{"compound": "monolayer AgAlP2S6 in the CuInP2S6 structure", "system": "P up, relaxed from a polar starting geometry", "method": "DFT-PBEsol", "remark": "the same calculation in r2SCAN+rVV10 missed its lab check; it has no polar well", "height of the mobile cation above the layer's middle [Å]": 0.000}